DFT results

DFT (r2SCAN) gives a neutral O vacancy in AlIr2O6 (space group P42/mnm) a change in total cell magnetization due to one vacancy of 0.00 μB.
DFT (r2SCAN) gives a neutral oxygen-site vacancy (VO) in Cs2Zr(BO3)2 (space group R-3m) a change in total cell magnetization due to one vacancy of 0.00 μB.
DFT (r2SCAN) gives a neutral sulfur-site vacancy (VS) in RbBaTaS4 (rubidium barium tantalum sulfide) (space group Pnma) a change in total cell magnetization due to one vacancy of 0.00 μB.
DFT (r2SCAN) predicts that a neutral nitrogen-site vacancy (VN) in HfTiInN (hafnium titanium indium nitride) (space group P-3m1) has a change in total cell magnetization due to one vacancy of 0.00 μB.